First-principles data

| Crystal | Space group | Functional | Result |
|---|---|---|---|
| TaTlF6 | Pa-3, no. 205 | r²SCAN | density 5.88 g/cm³; energy above competing phases 32 meV/atom; cohesive energy 5.09 eV/atom |
| SmSr4AsS4 | I4/m, no. 87 | r2SCAN+rVV10 | density 4.32 g/cm³; energy above competing phases 60 meV/atom |